First-principles data

Crystal, Symmetry, Case, Functional, Result, observed
Sc5MnGe3, P63/mcm, -, DFT (r2SCAN), site magnetic moment (max.) 4.01 μ_B; μ_0M 0.16 T; abs((N_↑ − N_↓)/(N_↑ + N_↓)) at E_F 34 %; magnetic energy difference ΔE = E_other − E_FM (lowest-energy other order) 65.9 meV per magnetic atom, -
orthorhombic ReZrSr₂O₆, "Pmc2₁, #26", -, DFT (r2SCAN), ΔH_f -2.95 eV per atom, -
LuYI3Cl3, C2, -, r²SCAN+rVV10, theoretical density 3.26 g/cm^3; energy relative to the most stable decomposition products 62 meV atom⁻¹; cohesion energy 4.21 eV per atom, -
trigonal LuCsF₄, "P-3m1, #164", -, hybrid DFT (HSE06), theoretical energy gap 8.80 eV, -
K2PbCl6, Fm-3m, start: r²SCAN, G0W0 from r²SCAN, minimum direct G0W0 band gap (r2SCAN starting point) 3.36 eV; offset of the smallest direct gap above the band gap in G0W0 starting from r2SCAN 0.00 eV, -
Li2ZnGeSe4, I-4, start: r²SCAN, GW (G0W0 from r²SCAN), theoretical energy gap 3.46 eV, "Li2ZnGeSe4 (monoclinic, Pc): band gap 1.86 eV"
orthorhombic AgKS, "Pnma, #62", -, hybrid DFT (HSE06), theoretical energy gap 3.19 eV, -
orthorhombic IrCoTi₂P₂, "Pmc2₁, #26", -, DFT (r2SCAN), average volume per atom 12.9 Å^3/atom, -